DFT results

Calculations on Ti4VCN4 (R3m) with DFT-LDA (remark: doubtful: it includes the strain energy of another functional's geometry) yield an E_form of -1.77 eV per atom.

With PET-MAD-S 1.6 (machine-learned potential), we obtain for NbMo3N4 (P-6m2) an E_form of -0.71 eV per atom.

Calculations on BaHfO2S (P4/mmm) with DFT (PBE) (remark: doubtful: it includes the strain energy of another functional's geometry) yield an E_form of -2.83 eV per atom.

Calculations on MoAs (P63/mmc) with SevenNet-0 (machine-learned potential) yield an E_form of -0.24 eV per atom.

Calculations on Sr2TiSnO6 (C2/m) with RPBE (remark: doubtful: it includes the strain energy of another functional's geometry) yield an E_form of -2.46 eV per atom.

Calculations on Zn6Se5Te (P3m1) with r2SCAN meta-GGA yield an E_form of -0.78 eV per atom.

With PET-MAD-S 1.6 (machine-learned potential), we obtain for ZnGeCS (Pmm2) an E_form of 0.02 eV per atom.

Calculations on LaZn3Si2 (P6/mmm) (P63/mcm symmetry prior to optimization) with DFT (PBEsol) yield an E_form of -0.21 eV per atom.

With rVV10, we obtain for ordered SbTe0.5Se0.5 (P3m1) an E_form of -0.17 eV per atom.

Calculations on ZrMoC2 (P4/mmm) with DFT (PBEsol) yield an E_form of -0.40 eV per atom.

With r2SCAN meta-GGA, we obtain for La2SSe2 (P-6m2) an E_form of -2.09 eV per atom.

With r2SCAN meta-GGA, we obtain for Li7Au2N3 (R-3m) an E_form of -0.34 eV per atom.

With DFT (PBE), we obtain for Ag2B (P42/mnm) an E_form of 0.78 eV per atom.

Calculations on InGaO3 (C2/m) with SevenNet-0+D3(BJ) (machine-learned potential) yield an E_form of -1.73 eV per atom.

With DFT-LDA, we obtain for WMo2VS8 (Imm2) an E_form of -1.17 eV per atom.

Calculations on ScGaAl2N4 (P3m1) with r2SCAN meta-GGA (remark: doubtful: it includes the strain energy of another functional's geometry) yield an E_form of -1.36 eV per atom.

With rev-vdW-DF2, we obtain for PbCaSn2O6 (P4/mmm) (remark: doubtful: it includes the strain energy of another functional's geometry) an E_form of -1.91 eV per atom.

With r2SCAN meta-GGA, we obtain for SnSi3O8 (P3) (remark: doubtful: it includes the strain energy of another functional's geometry) an E_form of -2.63 eV per atom.

With PBE+U, we obtain for CsMnTiF6 (Imma) an E_form of -3.34 eV per atom.

When Al2Cu (I4/mcm) is measured, the formation enthalpy is -9.75 kcal/mol (298 K). Calculations on fluorite-type Al2Cu (Fm-3m) with r2SCAN meta-GGA (remark: doubtful: it includes the strain energy of another functional's geometry) yield an E_form of -0.20 eV per atom.

Calculations on PbTaCSn (R3m) with DFT-LDA yield an E_form of 0.53 eV per atom.

With RPBE, we obtain for Zn2HgSTe2 (P3m1) an E_form of -0.30 eV per atom.

With RPBE, we obtain for K2AgGaH6 (Fm-3m) (remark: doubtful: it includes the strain energy of another functional's geometry) an E_form of -0.01 eV per atom.

With DFT (PBE), we obtain for Cd7S3Se2Te2 (Imm2) an E_form of -0.56 eV per atom.

Calculations on Mo3Fe2C (P4132) with DFT (PBE) yield an E_form of 0.01 eV per atom.

With MACE-MPA-0 (machine-learned potential), we obtain for Mn3Ga (Pm-3m) an E_form of -0.08 eV per atom.

With DFT (PBE), we obtain for LiMnF3 (P6322) (remark: not the ground state) an E_form of -2.58 eV per atom.

With rSCAN, we obtain for SiIn (P63mc) an E_form of 0.46 eV per atom.

Calculations on Mg3Pb5S7Se (R3m) with optB88-vdW (remark: doubtful: it includes the strain energy of another functional's geometry) yield an E_form of -1.06 eV per atom.

Calculations on TiV2Au5 (Ibam) with DFT (PBE) yield an E_form of -0.12 eV per atom.

Calculations on ordered Ta0.4Nb0.6C (P-6m2) with DFT (PBEsol) yield an E_form of -0.23 eV per atom.

Measurements on InSe (phase not stated) find a formation enthalpy of -28 kcal/mol (298 K). With vdW-DF-cx, we obtain for indium(II) selenide (P63/mmc) an E_form of -0.47 eV per atom.